{"formula": "h-BN", "case": "N-on-B antisite defect, at the experimental lattice constants, -1 charge state, spin-1/2, near-Cs symmetry", "xc": "HSE06 hybrid DFT", "remark": "a lower, rearranged state exists", "net spin on all the B atoms [electrons]": 0.15, "net spin on all the N atoms [electrons]": 0.85}